When thermal ALD cycle IrCl3/purge/NH3/purge/H2/purge for Ir growth on Ir(111) (doses: 10 Pa for 2 s then 100 Pa for 10 s then 100 Pa for 10 s, with 5 s purges) is calculated with a mean-field microkinetic model on rev-vdW-DF2 (worse than guessing on published processes) (remark: this model missed its lab check; unlimited, CVD-like growth from an endless supply of gas; growth may be false, as a reactant would probably just condense), the net growth per cycle (GPC) of Ir at 300 °C is 26 atoms/nm² and the net growth per cycle (GPC) of Ir at 400 °C is 1700 atoms/nm².